First-principles data

the trigonal Ag2SrTe2(10-11) surface (space group P-3m1, No. 164) (7.1 Å slab) was studied in N12, where its calculated smallest direct gap equals 1.286 eV.
Hf4VN4 (space group I4/m) was studied in PBEsol+DMFT, where its maximum PM-phase persistent d-shell moment equals 0.730 μ_B, its highest instantaneous on-site magnetic moment of the d electrons equals 1.952 μ_B and its ratio of the quasiparticle effective mass to the band mass equals 1.516.
the trigonal RhLiRbF6(11-20) surface (space group P312, No. 149) (5.3 Å slab) was studied in HSE06, where its highest spin magnetic moment among all atomic sites equals 0.557 μ_B.
Neutral Va_C in tetragonal Ge4SiC (space group I-4m2, No. 119) (30-atom supercell) was studied in AM05, where its electronic density of states near the Fermi level (within about 0.4 eV) equals 0.227 states/eV per atom.
Within PBEsol, the (110) surface of Nb4Ru (space group C2/m) (12.7 Å film) is found to have a surface energy γ of 2.80 J m-2.
Within LDA, the tetragonal Al4RuSc5(110) surface (space group P4/mmm, No. 123) (7.0 Å slab) (remark: doubtful: it includes the strain energy of another functional's geometry) is found to have a surface energy γ of 1.80 J m-2.
Within HSE06, tetragonal Ga2In2Ca4PN3 (space group I4mm, No. 107) (remark: doubtful: it includes the strain energy of another functional's geometry) is found to have a formation enthalpy of -0.60 eV/atom.
Neutral Va_Ge in cubic La4Ge3 (space group I-43d, No. 220) (28-atom supercell) was studied in r²SCAN, where its mean outward NN displacement Δr around the defect equals 0.071 angstrom and its maximum host-atom displacement equals 0.130 angstrom.
triclinic Y2LaPS2 (space group P1, No. 1) was studied in r²SCAN, where its mean atomic volume equals 23.3 Å³ per atom.
Within r²SCAN, As_Nb in hexagonal Nb3S4 (space group P63/m, No. 176) (1-in-12 replacement) is found to have an electronic density of states near the Fermi level (within about 0.4 eV) of 0.400 states/eV per atom.
A neutral Zn-on-Bi antisite in AgZnBi (space group C2/m) (24-atom cell, from the pure elements) was studied in PET-MAD-S 1.6 (machine-learned potential), where its E_form equals 0.29 eV.
Within r²SCAN, neutral Va_Au (next to 4 Au and 8 Pd) in tetragonal AlAu3Pd4 (space group I4/mmm, No. 139) (32-atom supercell) is found to have an electronic density of states near the Fermi level (within about 0.4 eV) of 0.343 states/eV per atom.
Within LDA, trigonal Al3InAs2Sb2 (space group P3m1, No. 156) (remark: doubtful: it includes the strain energy of another functional's geometry) is found to have a formation enthalpy of -0.20 eV/atom.
Within PBEsol, Sn_Al (site 3 of 3) in trigonal AlGaAs2 (space group P3m1, No. 156) (1-in-9 replacement) (remark: doubtful) is found to have a total magnetic moment per cell of 0.362 μ_B and a highest spin magnetic moment among all atomic sites of 0.056 μ_B.
Within SOGGA, monoclinic Bi2Ba2S5 (space group C2/m, No. 12) (remark: doubtful: it includes the strain energy of another functional's geometry) is found to have a formation enthalpy of -1.12 eV/atom.
Within HSE06, neutral Va_Pt (next to 6 Te) in triclinic Pt5Se6Te4 (space group P-1, No. 2) (30-atom supercell) is found to have an electronic density of states near the Fermi level (within about 0.4 eV) of 0.260 states/eV per atom.